DFT results

Formula & Functional & Remark & Schottky barrier Φ_n [eV] & Schottky barrier Φ_p [eV] \\
\hline
HfB2 on top of BeTe(110) & r2SCAN with HSE06 band edges & this method failed a lab check: a barrier's change between two contacts on one III–V crystal; this method failed a lab check: a barrier's change between two nitrides or other such compounds on Si or Ge & 1.70 & 0.712 \\